Computed values

crystal  symmetry  theory  result
Co$_{2}$Pd$_{4}$As$_{3}$  Amm2  r2SCAN  interband contribution to ε$_{2}$ at 3 eV 13; interband contribution to ε$_{2}$ at 5 eV 6.9
Sc$_{2}$Au$_{8}$Zn  Immm  r2SCAN  interband contribution to ε$_{2}$ at 0.5 eV 65; interband contribution to ε$_{2}$ at 0.75 eV 43; interband contribution to ε$_{2}$ at 1 eV 35; interband contribution to ε$_{2}$ at 1.25 eV 33; interband contribution to ε$_{2}$ at 1.5 eV 26; interband contribution to ε$_{2}$ at 2 eV 15
Zr$_{3}$Rh$_{2}$Si$_{4}$  C2/m  r2SCAN  interband contribution to ε$_{2}$ at 0.5 eV 62; interband contribution to ε$_{2}$ at 0.75 eV 44; interband contribution to ε$_{2}$ at 1 eV 31; interband contribution to ε$_{2}$ at 1.25 eV 25; interband contribution to ε$_{2}$ at 1.5 eV 26; interband contribution to ε$_{2}$ at 2 eV 21
Fe5Zn2Al  I4/mmm  r2SCAN  interband contribution to ε$_{2}$ at 0.5 eV 71; interband contribution to ε$_{2}$ at 0.75 eV 68; interband contribution to ε$_{2}$ at 1 eV 58; interband contribution to ε$_{2}$ at 1.25 eV 31; interband contribution to ε$_{2}$ at 1.5 eV 21; interband contribution to ε$_{2}$ at 2 eV 18
ZrAgAuZn  F-43m  r2SCAN  interband contribution to ε$_{2}$ at 0.5 eV 8.5; interband contribution to ε$_{2}$ at 0.75 eV 37; interband contribution to ε$_{2}$ at 1 eV 35; interband contribution to ε$_{2}$ at 1.25 eV 28; interband contribution to ε$_{2}$ at 1.5 eV 23; interband contribution to ε$_{2}$ at 2 eV 12
TaFe2Pt  I-4m2  r2SCAN  interband contribution to ε$_{2}$ at 0.5 eV 25; interband contribution to ε$_{2}$ at 0.75 eV 28; interband contribution to ε$_{2}$ at 1 eV 27; interband contribution to ε$_{2}$ at 1.25 eV 23; interband contribution to ε$_{2}$ at 1.5 eV 26; interband contribution to ε$_{2}$ at 2 eV 25
TiIr$_{2}$Ga$_{2}$  Pmmn  r2SCAN  interband contribution to ε$_{2}$ at 0.5 eV 55; interband contribution to ε$_{2}$ at 0.75 eV 30; interband contribution to ε$_{2}$ at 1 eV 17; interband contribution to ε$_{2}$ at 1.25 eV 20; interband contribution to ε$_{2}$ at 1.5 eV 26; interband contribution to ε$_{2}$ at 2 eV 24
LaNiRhSnAs  P4/nmm  r2SCAN  interband contribution to ε$_{2}$ at 3 eV 10; interband contribution to ε$_{2}$ at 5 eV 7.6
Sc$_{6}$Zn$_{5}$Ga  Cmmm  r2SCAN  interband contribution to ε$_{2}$ at 0.5 eV 6.7; interband contribution to ε$_{2}$ at 0.75 eV 3.0; interband contribution to ε$_{2}$ at 1 eV 5.7; interband contribution to ε$_{2}$ at 1.25 eV 16; interband contribution to ε$_{2}$ at 1.5 eV 26; interband contribution to ε$_{2}$ at 2 eV 19
BaCaPd$_{2}$  Amm2  r2SCAN  interband contribution to ε$_{2}$ at 3 eV 9.0; interband contribution to ε$_{2}$ at 5 eV 5.0
Y$_{2}$Au$_{4}$Zn$_{5}$  Fmmm  r2SCAN  interband contribution to ε$_{2}$ at 0.5 eV 91; interband contribution to ε$_{2}$ at 0.75 eV 81; interband contribution to ε$_{2}$ at 1 eV 44; interband contribution to ε$_{2}$ at 1.25 eV 34; interband contribution to ε$_{2}$ at 1.5 eV 34; interband contribution to ε$_{2}$ at 2 eV 20
NiPtTe$_{2}$  R3m  r2SCAN+rVV10  interband contribution to ε$_{2}$ at 0.5 eV 32; interband contribution to ε$_{2}$ at 0.75 eV 37; interband contribution to ε$_{2}$ at 1 eV 32; interband contribution to ε$_{2}$ at 1.25 eV 27; interband contribution to ε$_{2}$ at 1.5 eV 28; interband contribution to ε$_{2}$ at 2 eV 16